Calculated properties

formula & case & theory & remark & result \\
\hline
heavily Nb-doped In₂O₃ (Ia-3) with 3.12% substitution on the In sublattice (9.5×10²⁰ cm⁻³) & periodic array of neutral dopants, site beside 6 O, at the undoped r2SCAN lattice, site symmetry 2, no spin-orbit coupling & LAK on r2SCAN geometries & the same calculation in HSE06 missed its lab check; another form is close in energy, and other methods may prefer it; the mass is rough, as the band is strongly mixed & electron Drude effective mass 0.692 m_e; bare plasma energy 1.95 eV \\
sigma-3 [1-10] tilt boundary joining the (22-1) plane of one bcc Nb grain to the (001) plane of the other & - & r2SCAN meta-GGA & - & shortest niobium-niobium distance 2.51 Å \\
low quartz (silica) & phosphorus on the silicon site complexed with gallium on the silicon site, charge 0, C1 symmetry, atom: the defect's P, with 4 O as neighbours & PBEsol at r2SCAN's lattice & - & highest local vibrational mode (LVM) frequency with only this atom allowed to move 810 cm⁻¹ \\
freestanding rutile-type TiO₂ (P42/mnm) nanosheet with (001) faces and a thickness of 10 cation layers & in-plane lattice relaxed, with areas as cut, bare & one-shot HSE06 on r2SCAN+rVV10 orbitals and geometries & not checked against measurements; these methods wrongly put other TiO2 phases below rutile & energy above the bulk P42/mnm rutile phase 344.2 meV per cation \\
IrF₂ adsorbed on Si-terminated IrSi(011) (axes b < a < c) & - & optB88-vdW//rev-vdW-DF2 & the same calculation in rev-vdW-DF2 missed its lab check; some starts fell apart, so it may be short-lived & formation energy with Ir(s), HF(g) and H₂(g) as reference states 0.92 eV \\
amorphous phase of In-Ga-Zn-O with 2:1:3 cation stoichiometry & O atom (bonded to 1 In and 3 Zn; 3.33 Å from the defect) at an O vacancy holding one H (charge +1; as H on metal; the missing O was bonded to 1 In and 2 Zn; nearest metals Zn at 2.0 Å, Zn at 2.2 Å, In at 2.5 Å, Zn at 3.0 Å and In at 3.1 Å) & r2SCAN meta-GGA & such values missed their lab check; a learned potential made the glass & ¹⁷O quadrupole coupling C_Q (eQV_zz/h) 1.91 MHz; quadrupole asymmetry parameter η 0.03 \\
Si-Si bond scission (Si cluster model: SiH(SiH₃)₂-SiH₃, etchant: HF + H₃O⁺, solvent: water) & 3 further explicit waters, etchant at 1 mol/L, its parts already together, associative path & ωB97M-V/C-PCM//B3LYP-D4 & this method missed its lab check & Gibbs free energy barrier at 25 °C (largest rise from the reactants or any preceding minimum) 174.1 kJ mol⁻¹; common logarithm of the transition-state theory (TST) rate per bond per second with 1 molar pre-associated etchant at 25 °C -17.7 \\
wurtzite GaN with Mg on 8.33% of the cation sites and Hf on 8.33% of the cation sites & (0001) film at -2% biaxial strain, one quasi-random Ga40Mg4Hf4N48 cell & r2SCAN+rVV10 & - & unit-cell volume per cation site 22.79 Å3; lattice constant ratio (c/a) 1.662; mean wurtzite u value 0.3742; in-plane film stress, averaged over the two in-plane directions (tensile > 0) -8.3 GPa \\